DFT results

ordered Ge₀.₃₁₂₅Si₀.₆₈₇₅ (Cm), excess electron self-trapped as a small polaron | DFT (r2SCAN) (remark: no self-trapped carrier was found) | trapping energy E_trap 0.00 eV
Li₂MgBr₄ (Cmmm), excess electron self-trapped as a small polaron | DFT (r2SCAN) | trapping energy E_trap 0.03 eV | depth of the level below the bottom of the conduction band 1.47 eV | distortion energy E_dist 1.44 eV
ordered Ge₀.₁₈₇₅Si₀.₈₁₂₅ (P1), hole self-trapping | DFT (r2SCAN) (remark: no self-trapped carrier was found) | trapping energy E_trap 0.00 eV
LaMg₂NbN₄ (Pmn2₁), hole self-trapping | DFT (r2SCAN) (remark: no self-trapped carrier was found) | trapping energy E_trap 0.00 eV
C17H17NO4Zn (C2), self-trapped electron | r²SCAN+rVV10 | trapping energy E_trap 0.11 eV | depth of the level below the bottom of the conduction band 1.52 eV | distortion energy E_dist 1.41 eV
Ta2FePtSn2 (I-42d), self-trapped electron | DFT (r2SCAN) (remark: no self-trapped carrier was found) | trapping energy E_trap 0.00 eV
maricite-type AgMgVO₄, hole self-trapping | DFT (r2SCAN) | trapping energy E_trap 0.46 eV | height of the level above the top of the valence band 1.16 eV | distortion energy E_dist 0.70 eV | activation energy for hopping 0.13 eV
BaSnF6 (R-3), self-trapped electron | DFT (r2SCAN) | trapping energy E_trap 1.26 eV | depth of the level below the bottom of the conduction band 3.47 eV | distortion energy E_dist 2.21 eV | activation energy for hopping 0.70 eV